Computed values

- Ir2AlIn (P-3m1): r2SCAN (remark: doubtful) c-axis length 10.95 Å
- Hf2PdS6 (P-1): SevenNet-0+D3(BJ) (machine-learned potential) (remark: doubtful: it relaxed to a cell whose proportions differ from the given one's by over 8%) formation energy per atom -1.2 eV atom⁻¹
- Co1 Cu7 (P2/m), on the lattice of AgCu7: PBEsol magnetic moment 0.2 μB/atom
- Zr8Ir5RhNi2 (Cm): PET-OMat-S (machine-learned potential) arithmetic mean of the Voigt and Reuss shear moduli 44.48 GPa, aggregate Young's modulus Y (VRH) 122.1 GPa, Hill-averaged Poisson ratio 0.373, longitudinal sound velocity v_l (polycrystalline) 4.485 km/s, polycrystalline transverse sound velocity 2.020 km/s, elastic-constant Debye temperature T_D 257.9 K
- Co1 Mn1 Zn4 (Immm): r2SCAN average DOS within approximately ±0.2 eV of the Fermi level 0.343 states/eV per atom, spin polarization around the Fermi energy -32.56 %, maximum local spin moment 3.825 Bohr magnetons
- Fe1 Ge3 Ir4 Sr2 (P4̄m2): r2SCAN magnetic moment 0.4 μB/atom
- HfNb2TiO8 (P2/m): r2SCAN formation energy per atom -3.2 eV atom⁻¹
- γ-GaSe (R3m), at 3 GPa: HSE06+D3 change in cell volume -8.331 %
- PtFePdNi (P2/m): PBEsol+SOC average DOS within approximately ±0.2 eV of the Fermi level 0.987 states/eV per atom, maximum local spin moment 3.017 Bohr magnetons, largest absolute orbital contribution to an atom's magnetic moment 0.087 Bohr magnetons
- Al2 F8 Hf1 (C2/m), +1% biaxial strain in the (010) plane: HSE06 distance from hafnium to the furthest atom in its first coordination sphere 2.001 Å, strain perpendicular to the (010) plane -0.306 %
- C1 Fe1 Mn2 Zn1 (P4/mmm): PBEsol (remark: without LO-TO splitting) top zone-centre optical mode 767 1/cm
- Cd4 Se1 Te4 Zn1 (I4̄m2): r2SCAN formation energy per atom -0.6 eV atom⁻¹
- Ba1 K1 P1 (F4̄3m), +1.2% biaxial strain in the (110) plane: HSE06 mass density 3.059 g/cm^3, mean nearest-neighbour distance 3.301 Å, minimum first-shell distance around Ba 3.298 Å, distance from barium to the furthest atom in its first coordination sphere 3.341 Å, strain perpendicular to the (110) plane -0.999 %
- LaCoO3 (R-3c), +1% biaxial strain in the (0001) plane: MS2 E_strain 2.187 meV atom⁻¹, avg. in-plane stress (+ = tension) 3.579 GPa
- WPd6Ga (P4/mmm), -2% biaxial strain in the (100) plane: r2SCAN mean atomic volume 15 Å³ per atom
- FeGaO4 (I41md), -0.8% biaxial strain in the (001) plane: r2SCAN lattice parameter a 6.216 Å, c-axis length 5.820 Å, mass density 5.599 g/cm^3, mean nearest-neighbour distance 1.826 Å, minimum first-shell distance around Ga 1.904 Å, distance from gallium to the furthest atom in its first coordination sphere 1.959 Å
- N2 S1 Ti2 (Cmc2₁), -2% uniaxial strain along [001]: PBEsol+DMFT calculated electronic band gap 1.9 eV
- ordered Sn₀.₄₃₇₅Ge₀.₄₃₇₅Si₀.₁₂₅ (P3m1), -2% biaxial strain in the (10-10) plane: PBEsol E_strain 8.725 meV atom⁻¹, avg. in-plane stress (+ = tension) -2.449 GPa
- Hf1 Mg2 O4 (C2/m): mTASK hole eff. mass (directional harmonic avg.) 0.946 m_0, median energy of optical excitations 12.68 eV
- Ca3 Cu2 O5 (Immm): r2SCAN average DOS within approximately ±0.2 eV of the Fermi level 0.224 states/eV per atom
- WFeCo4Al2 (R-3m): LAK magnetic moment 1.0 μB/atom
- Cd5 Se7 Zn2 (R3m): AM05 calculated minimum vertical band gap 0.709 eV
- Hf3 Mn4 Ta1 (P4/mmm): PBEsol average DOS within approximately ±0.2 eV of the Fermi level 1.028 states/eV per atom, spin polarization around the Fermi energy -19.12 %
- ordered Al₀.₅In₀.₅ (Amm2): GAM mean atomic volume 21 Å³ per atom
- Al1 Cu1 Mn1 Pt1 (F4̄3m), spins parallel: LDA mean atomic volume 13 Å³ per atom
- B1 F1 Mg2 O3 (R3̄c): r2SCAN bulk modulus K 80 GPa
- Ag1 Fe2 Mg3 (P4/mmm): PBEsol bulk modulus K 82 GPa
- CoNi2In3 (P-3m1): HSE06 (remark: doubtful: it includes the strain energy of another functional's geometry) formation energy per atom -0.2 eV atom⁻¹
- Ge7 S2 Se1 Te4 (R3m): PBEsol (remark: doubtful: the gap is so narrow that the bands may be inverted) electron band mass 0.17 m_0
- Ca5 Cd4 Pd1 (P4/mmm): HSE06 calculated electronic band gap 0.0 eV
- Mo2 O8 Ti1 W1 (Cm): r2SCAN average DOS within approximately ±0.4 eV of the Fermi level 0.346 states/eV per atom
- Ba2 I1 K1 O6 (Fm3̄m): LDA Hill-averaged Poisson ratio 0.297, longitudinal sound velocity v_l (polycrystalline) 5.233 km/s, polycrystalline transverse sound velocity 2.812 km/s, elastic-constant Debye temperature T_D 375.8 K